r2SCAN + Landauer transport predicts that Sc at the Σ17 (530)[001] symmetric tilt grain boundary in bcc Mo (substituting for Mo, 3.46 solute atoms per nm²) (remark: this method missed its lab check on pure metals' clean boundaries; may not be converged) has an excess specific resistance relative to the clean boundary of 0.058 fΩ m², a resistance-area product of 0.919 fΩ m², a mean electron reflection probability of 52.4 % and a ballistic Landauer conductance per unit area of 0.5708 ×10¹⁵ S/m².
PBEsol + Landauer transport predicts that the fcc Ir Σ3(112)[1-10] symmetric tilt GB with Mn solute (occupying Ir lattice sites, 2.76 solutes per nm²) (remark: the same calculation in r2SCAN missed its lab check on pure metals' clean boundaries; what a magnetic solute adds depends strongly on the functional; may not be converged) has an excess specific resistance relative to the clean boundary of 0.086 fΩ m², a resistance-area product of 0.648 fΩ m², a mean electron reflection probability of 56.6 % and a ballistic Landauer conductance per unit area of 0.8733 ×10¹⁵ S/m².
r2SCAN + Landauer transport predicts that oxygen at a Σ5 (001) twist grain boundary in face-centered cubic aluminum (interstitial occupancy, solute areal density of 2.51×10¹⁴ cm⁻²) (remark: this method missed its lab check on pure metals' clean boundaries; the solute changed the boundary's structure; may not be converged) has an excess specific resistance relative to the clean boundary of 0.093 fΩ m², a resistance-area product of 0.375 fΩ m², a mean electron reflection probability of 35.4 % and a ballistic Landauer conductance per unit area of 0.9446 ×10¹⁵ S/m².
r2SCAN + Landauer transport predicts that the N-decorated Σ17 [001](530) symmetric tilt GB of bcc-W (interstitial occupancy, solute areal density of 1.14×10¹⁴ cm⁻²) (remark: this method missed its lab check on pure metals' clean boundaries; may not be converged) has an excess specific resistance relative to the clean boundary of 0.010 fΩ m², a resistance-area product of 1.56 fΩ m², a mean electron reflection probability of 56.7 % and a ballistic Landauer conductance per unit area of 0.3641 ×10¹⁵ S/m².